MgMnZn in P4/nmm by DFT-HSE06 => calculated band gap 0.00 eV
GeCN2 in P63/mmc, #194 by DFT-HSE06 => calculated band gap 0.90 eV